Simulation summary

Within r2SCAN+U, rhombohedral CoK₆F₈ (R-3m) is found to have a site-resolved magnetic moment (Co) of 2.67 Bohr magnetons. Within r²SCAN, tetragonal InY₂Ca (P4/mmm) is found to have a σ_abs/V for a small spherical nanoparticle in water at λ = 400–700 nm of 26 μm²/μm³ and a σ_abs/V for a small spherical nanoparticle in water at λ = 700–1350 nm of 5.3 μm²/μm³.